Mg₂YAu₂(100) surface (I4/mmm, #139), 4.0 Å slab
functional: TM
WF: 3.7 eV

VAgAl₂(110) surface (P4/mmm, #123), 5.8 Å slab
functional: r2SCAN
remark: doubtful
magnetization M: 0.2 μB per atom

CaTiF6 (Fm-3m), (001) surface, 12.3 Å film
functional: LDA
CBM depth below vacuum: 4.9 eV

BaZn₂AlGa₄ (Immm, #71)
functional: PBEsol
remark: doubtful: the cell and its end members may not have kept one structure
energy relative to the composition-weighted average of BaZn₂Al₅ and BaZn₂Ga₅ in their Immm forms: -4.556 meV per atom

cubic perovskite CsCdF3 (Pm-3m), Hg substituting for Cd, 1 in 7
functional: DD-RSH-CAM
calculated maximum gap around the Fermi energy: 7.781 eV
calculated energy gap between occupied and unoccupied states: 7.781 eV

Mg₂Pd₃Sn(101̄0) surface (P3̄m1, #164), 7.8 Å slab
functional: PBEsol
electronic density of states near the Fermi level (within about 0.2 eV): 0.425 states/eV per atom

CaNi₂In₂(010) surface (C2/m, #12), 11.9 Å slab
functional: TM
electronic density of states near the Fermi level (within about 0.2 eV): 0.719 states/eV per atom

ScNi2Au (P4/mmm), neutral Au-on-Sc antisite, 32-atom cell, from the pure elements
functional: r2SCAN
formation energy: 2.1 eV

Ga₂Al₃P₂Sb₃ (Cm, #8)
functional: r2SCAN
calculated Eg: 0.7 eV

Hf₂Ni₃CuAl₂ (P3m1, #156)
functional: r2SCAN
formation energy from the elements: -0.6 eV/atom

TiGe, (001) surface slab, ≈9 Å thick, Ti → Zr substitution at the outermost Ti sites
functional: r2SCAN
WF: 3.6 eV

K₂SnBr₄(100) surface (C2/m, #12), 6.2 Å slab
functional: HSE06
surface energy per unit area: 0.1 J/m^2

Au₃Cu₁₃ (Amm2, #38)
functional: LDA
electronic density of states near the Fermi level (within about 0.4 eV): 0.267 states/eV per atom

TiAl3-type Pd₃In, Li_In center, 1 of 8 replaced
functional: HSE06
electronic density of states near the Fermi level (within about 0.4 eV): 0.341 states/eV per atom

alpha-trizinc divanadate, Pt_V center, 1 of 4 replaced
functional: r2SCAN
lattice parameter a: 6.076 angstrom
unit-cell edge length b: 11.62 angstrom
unit cell dimension c: 8.314 angstrom
⟨dNN⟩ (dopant site, 4-fold coordination): 1.947 angstrom
relative change in volume per atom: 1.915 %

Fe₁₃Ge₃ (Pm3̄m, #221), Pd_Ge center, 1 of 6 replaced
functional: r2SCAN
electronic density of states near the Fermi level (within about 0.4 eV): 0.614 states/eV per atom
spin polarisation near the Fermi level: -44.76 %
net spin magnetization integrated over the cell: 69.13 Bohr magnetons
maximum spin magnetic moment on a single atom: 2.861 Bohr magnetons

SrCuNiF₆(100) surface (C2, #5), 8.1 Å slab
functional: HISS
magnetization M: 0.3 μB per atom

RhAsP (P2₁/c, #14)
functional: HSE06
lattice parameter a: 5.895 angstrom
unit-cell edge length b: 5.914 angstrom
unit cell dimension c: 5.956 angstrom
ρ: 7.267 g/cm^3
mean NN distance: 2.318 angstrom
cell angle beta (conventional cell): 113.2 °

PuGe₃ (Pm3̄m, #221)
functional: PBEsol
remark: not the ground state
lattice parameter a: 4.181 angstrom
ρ: 10.49 g/cm^3
mean NN distance: 2.957 angstrom
minimum distance between any two atoms: 2.957 angstrom
lab value: a = 4.223 Å (cubic), density = 10.07 g/cm³ (AuCu3 type, X-ray)

YNi4Sb2 (P42/mnm), (100) surface, 7.4 Å film
functional: optB86b-vdW
WF: 4.6 eV

CuIn₃ (P2₁/m, #11)
functional: BEEF-vdW
electronic density of states near the Fermi level (within about 0.2 eV): 0.381 states/eV per atom

Mg₅Rh₆Sn(010) surface (Cmmm, #65), 13.1 Å slab
functional: vdW-DF-cx
remark: doubtful: it includes the strain energy of another functional's geometry
surface energy per unit area: 1.9 J/m^2

PbFe₂HfO₆ (Amm2, #38)
functional: HSE06
remark: not the ground state
lattice parameter a: 6.855 angstrom
unit-cell edge length b: 5.884 angstrom
unit cell dimension c: 8.904 angstrom

In₃AlGa₂N₅As (Cm, #8)
functional: r2SCAN
average distance from Ga to its 3 nearest neighbors: 2.057 angstrom
average distance from Al to its 3 nearest neighbors: 1.991 angstrom

Ir₃Se₂Te₄(110) surface (C2/m, #12), 7.7 Å slab
functional: N12
WF: 4.7 eV

ordered In₀.₅Ga₀.₅P (P3m1, #156), V_In× center, pure-element reservoirs, 36-atom supercell
functional: MACE-MPA-0 (machine-learned potential)
formation energy: 2.2 eV

WMo3S7Te (Pm)
functional: GFN1-xTB (tight binding)
remark: doubtful: it relaxed to a cell whose proportions differ from the given one's by over 8%
calculated maximum gap around the Fermi energy: 0.849 eV
calculated energy gap between occupied and unoccupied states: 0.849 eV

AuAg₅Zn₆(100) surface (C2/m, #12), 13.5 Å slab
functional: PBEsol
electronic density of states near the Fermi level (within about 0.2 eV): 0.297 states/eV per atom

Rb2MgFeH6 (P-3m1), (11-20) surface, 11.9 Å film
functional: PBEsol
surface energy per unit area: 0.3 J/m^2

Sc₈Co₆GaGe (I4/mmm, #139)
functional: MACE-MPA-0 (machine-learned potential)
cell volume per atom: 16 A^3/atom

CsNa₂CuS₂ (I4/mmm, #139)
functional: PBEsol
cell volume per atom: 27 A^3/atom

TiCo₃(0001) surface (P6₃/mmc, #194), 10.3 Å slab
functional: PBEsol+DMFT
max. long-lived d moment (PM state): 0.545 Bohr magnetons
maximum instantaneous local moment of a d shell: 1.623 Bohr magnetons
mass enhancement m*/m: 1.796